Calculated properties

[r2SCAN on r2SCAN+rVV10 geometries] clean (111) surface of iridium, Co atom (in C6H5CoO; bonded to 6 C, and to 3 Ir of the surface) of the adsorbed product of the step CoCp(CO)2 → Co(C5H5)(CO)* + CO*, coverage 0.98 per nm² (remark: the product may have lower forms): Bader atomic charge q(Co) in the electronic ground state = 0.56 e, net Bader charge of the core-ionized cobalt atom, core-hole charge included = 0.41 e, core-hole-induced increase in the adsorbate's Bader electron count (overestimates CT) = 1.09
[PBE0-D3(BJ)/SMD//B3LYP-D4] H3PO4-promoted Si–O hydrolysis in water of Si(CH3)2(OH)-OSiH3 (a cluster model of low-k organosilicate glass), 3 further explicit waters, etchant at 1 mol/L, associative path (remark: this method missed its lab check; the change with temperature is unreliable): log10 of the Eyring rate constant per bond (s⁻¹) at 80 °C and 1 M etchant = -3.5, log10 of the Eyring rate constant per bond (s⁻¹) at 160 °C and 1 M etchant = -2.5